{"compound": "FeB2", "space_group": "P63/mmc", "system": "(10-10) surface, 4.8 Å film", "method": "PBEsol+SOC", "electronic density of states near the Fermi level (within about 0.2 eV) [states/eV per atom]": 0.433, "highest spin moment of any atom [Bohr magnetons]": 0.886, "max. abs. orbital moment on a single atom [Bohr magnetons]": 0.048}
{"compound": "Ba2SrBr6", "space_group": "P31m", "system": "neutral interstitial Sr, 27-atom cell", "method": "TASK", "remark": "doubtful", "calculated E_LUMO − E_HOMO [eV]": 0.213}
{"compound": "LaMn2Al2C", "space_group": "P4/mmm", "system": "neutral C-on-Al antisite, 24-atom cell, from the pure elements", "method": "DFT (PBEsol)", "formation energy E_f [eV]": 1.14}
{"compound": "CoPtCu2", "space_group": "I4/mmm", "system": "(100) face, 3.6 Å film", "method": "DFT (PBEsol)", "calculated E_g [eV]": 0.00}
{"compound": "Cu2CdGeSSe3", "space_group": "Cm", "system": "(010) face, 8.0 Å film", "method": "r2SCAN+D3(BJ)", "E_surf [J/m^2]": 0.70}
{"compound": "Ag3Cl4F2", "space_group": "Imm2", "method": "r2SCAN+D3(BJ)", "average bond length from Cl to its 2 closest atoms [angstrom]": 2.432}
{"compound": "Cu4Zn3", "space_group": "R-3", "system": "Cd at the Zn position, 1 in 12", "method": "HSE06 hybrid DFT", "electronic density of states near the Fermi level (within about 0.4 eV) [states/eV per atom]": 0.227}
{"compound": "RhPt2", "space_group": "I4/mmm", "system": "neutral Rh vacancy, 27-atom cell", "method": "TM", "electronic density of states near the Fermi level (within about 0.4 eV) [states/eV per atom]": 1.484}
{"compound": "SrMg2Au", "space_group": "Cmcm", "system": "(110) surface, 16.4 Å film", "method": "HSE06 hybrid DFT", "calculated E_g [eV]": 0.00}
{"compound": "TaPt2", "space_group": "Pnma", "system": "(001) face, 17.0 Å film", "method": "HISS", "remark": "doubtful: it includes the strain energy of another functional's geometry", "E_surf [J/m^2]": 2.26}
{"compound": "ZnWO4", "space_group": "P2/c", "system": "Ga substituting for W, 1 in 4", "method": "DFT (PBEsol)", "cell spin magnetic moment [Bohr magnetons]": 2.995, "highest spin moment of any atom [Bohr magnetons]": 0.627}
{"compound": "Mg5VO6", "space_group": "C2/m", "method": "LDA+U", "highest spin moment of any atom [Bohr magnetons]": 2.682}
{"compound": "TaNb2Al", "space_group": "P4/mmm", "system": "(110) face, 11.9 Å film", "method": "DFT (PBEsol)", "calculated E_g [eV]": 0.00}
{"compound": "Sc2MnNi2", "space_group": "C2/m", "method": "BEEF-vdW", "electronic density of states near the Fermi level (within about 0.4 eV) [states/eV per atom]": 0.930, "highest spin moment of any atom [Bohr magnetons]": 3.322}
{"compound": "ZrRh5Al4", "space_group": "P4/mmm", "method": "HISS", "calculated E_g [eV]": 0.00}
{"compound": "rhombohedral perovskite lanthanum aluminum oxide", "system": "Ru at the Al position, 1 in 8", "method": "r2SCAN meta-GGA", "lattice constant a [angstrom]": 5.420, "unit-cell parameter c [angstrom]": 13.13, "average of the 6 shortest interatomic distances from the doping site [angstrom]": 2.019, "atomic volume change ΔΩ/Ω_0 [%]": 2.099}